First-principles data

## ZrHfO$_4$ (Pc, monoclinic), F–F defect pair (F$_{\mathrm{O}}$–F$_{\mathrm{O}}$), polar orthorhombic phase, Hf and Zr in alternate (001) planes, charge +1, spin 1/2, on the O site with 1 Hf and 2 Zr at a mean 2.11 Å and the O site with 2 Hf and 1 Zr at a mean 2.11 Å, about C1 symmetry, nucleus: F with 2 Zr at 2.18 to 2.30 Å, 1 Hf at 2.23 Å and 1 O at 2.47 Å, part of the defect, 2.18 Å from the atom with the most spin
DFT-HSE06 results
remark: this charge is never the stable one; in a test radical the isotropic part was over 25% off the all-electron value
isotropic ¹⁹F hyperfine coupling a: -0.82 MHz
axial ¹⁹F hyperfine coupling b (A∥ = a + 2b): 13.8 MHz

## cubic Y$_2$O$_3$, Zr–F defect pair (Zr$_{\mathrm{Y}}$–F$_{\mathrm{O}}$), charge +1, spin 1/2, on the Y site with 6 O at a mean 2.28 Å, about C1 symmetry, nucleus: F with 3 Y at 2.29 to 2.42 Å, part of the defect, 2.81 Å from the atom with the most spin
DD-PBE0 on HSE06 geometries results
isotropic ¹⁹F hyperfine coupling a: 140 MHz
axial ¹⁹F hyperfine coupling b (A∥ = a + 2b): 12.6 MHz
net spin on the atom (in its Voronoi cell): 0.021 electrons

## HfO$_2$ (Pca2$_1$, orthorhombic), Y–F defect pair (Y$_{\mathrm{Hf}}$–F$_{\mathrm{O}}$), charge +1, spin 1/2, on the O site with 3 Hf at a mean 2.10 Å, about C1 symmetry, nucleus: F with 2 Hf at 2.18 to 2.23 Å, 1 Y at 2.20 Å and 1 O at 2.40 Å, part of the defect, 3.16 Å from the atom with the most spin
r²SCAN on HSE06 geometries results
remark: the electron may be partly the host's own; in a test radical the isotropic part was over 25% off the all-electron value
isotropic ¹⁹F hyperfine coupling a: -0.37 MHz
axial ¹⁹F hyperfine coupling b (A∥ = a + 2b): 1.32 MHz

## 4H-SiC, F at an interstitial site paired with substitutional vanadium on the Si site, 4H polytype, charge -1, spin 1/2, on the hexagonal site of Si, about Cs symmetry, nucleus: F with 2 Si at 1.87 to 1.88 Å and 1 V at 1.89 Å, part of the defect, 1.89 Å from the atom with the most spin
PBEsol on HSE06 geometries results
remark: a mean over unlike nuclei or directions; in a test radical the isotropic part was over 25% off the all-electron value
isotropic ¹⁹F hyperfine coupling a: -2.02 MHz
axial ¹⁹F hyperfine coupling b (A∥ = a + 2b): 7.93 MHz

## ZrSiO$_4$ (I4$_1$/amd, tetragonal), N–F defect pair (N$_{\mathrm{O}}$–F$_{\mathrm{O}}$), charge +1, spin 1/2, about Cs symmetry, nucleus: F with 1 Si at 1.66 Å and 2 Zr at 2.34 to 2.61 Å, part of the defect, 2.61 Å from the atom with the most spin
DD-PBE0 on HSE06 geometries results
isotropic ¹⁹F hyperfine coupling a: -12.3 MHz
axial ¹⁹F hyperfine coupling b (A∥ = a + 2b): 2.27 MHz
net spin on the atom (in its Voronoi cell): -0.001 electrons

## HfSiO4 (I41/amd), F on O's site next to interstitial H, charge -1, spin 1/2, about C1 symmetry, nucleus: F with 1 Si at 1.98 Å, 1 H at 2.03 Å and 2 Hf at 2.25 to 2.26 Å, part of the defect, 2.26 Å from the atom with the most spin
DFT-HSE06 results
remark: this charge is never the stable one; in a test radical the isotropic part was over 25% off the all-electron value
isotropic ¹⁹F hyperfine coupling a: 3.38 MHz
axial ¹⁹F hyperfine coupling b (A∥ = a + 2b): 18.6 MHz

## monoclinic ZrO2 (P21/c), Cl on O's site next to interstitial F, charge -1, spin 1/2, on the O site with 3 Zr at a mean 2.09 Å, about C1 symmetry, nucleus: F with 3 Zr at 2.14 to 2.56 Å and 1 O at 2.29 Å, part of the defect, 3.37 Å from the atom with the most spin
PBEsol on HSE06 geometries results
remark: in a test radical the isotropic part was over 25% off the all-electron value
isotropic ¹⁹F hyperfine coupling a: 15.2 MHz
axial ¹⁹F hyperfine coupling b (A∥ = a + 2b): 5.57 MHz

## α-quartz SiO2 (P3221), Zr on Si's site next to interstitial F, charge 0, spin 1/2, about C1 symmetry, nucleus: F with 1 O at 2.05 Å, 1 Zr at 2.07 Å and 1 Si at 2.34 Å, part of the defect, 2.05 Å from the atom with the most spin
PBEsol on HSE06 geometries results
remark: in a test radical the isotropic part was over 25% off the all-electron value
isotropic ¹⁹F hyperfine coupling a: 165 MHz
axial ¹⁹F hyperfine coupling b (A∥ = a + 2b): 476 MHz

## Si$_2$N$_2$O (Cmc2$_1$, orthorhombic), P–F defect pair (P$_{\mathrm{Si}}$–F$_{\mathrm{O}}$), charge -1, spin 1/2, about C1 symmetry, nucleus: F with 1 Si at 1.59 Å, part of the defect, 3.33 Å from the atom with the most spin
PBEsol on HSE06 geometries results
remark: this charge is never the stable one; in a test radical the isotropic part was over 25% off the all-electron value
isotropic ¹⁹F hyperfine coupling a: -0.15 MHz
axial ¹⁹F hyperfine coupling b (A∥ = a + 2b): 1.02 MHz